At the r2SCAN+rVV10 level, CrTiTe4 (P2/m, no. 10) shows a net moment of 0.0 μB/atom. At the r²SCAN level, Y2Ni2GeSi (P-6m2, no. 187) shows a net moment of 0.1 μB/atom. At the r²SCAN level, BaLa(BO3)2 (R-3, no. 148) shows a net moment of 0.1 μB/atom. According to r²SCAN, La3NiSn3 (C2/m) has a net moment of 0.1 μB/atom. At the r²SCAN level, FeNb3Se6 (P6322, no. 182) shows a net moment of 0.0 μB/atom. According to r²SCAN, LiPa4O10 (I4/m) has a net moment of 0.1 μB/atom. According to r²SCAN, La6ScIn5 (P2/m, no. 10) has a net moment of 0.0 μB/atom. According to r²SCAN, CeNiSi2 (Cmcm, no. 63) has a net moment of 0.0 μB/atom. At the r²SCAN level, Cr3Rh4Ga (I4/mmm, no. 139) shows a net moment of 0.0 μB/atom. According to r²SCAN, Cu9(PO4)8 (P-1, no. 2) has a net moment of 0.1 μB/atom. According to r2SCAN+U, K6NiSi2O8 (P-1, no. 2) has a net moment of 0.0 μB/atom. At the r²SCAN level, Fe3Ir4Al8 (Pm-3m, no. 221) shows a net moment of 0.0 μB/atom. According to r²SCAN, InAl2CrS6 (C2/c) has a net moment of 0.3 μB/atom. According to r²SCAN, TiTa2Fe3 (P4/mmm) has a net moment of 0.3 μB/atom. According to r²SCAN, Mn2Hg5 (P4/mbm, no. 127) has a net moment of 0.0 μB/atom. At the r2SCAN+U level, Eu2Fe(BO3)2 (C2/m, no. 12) shows a net moment of 0.9 μB/atom.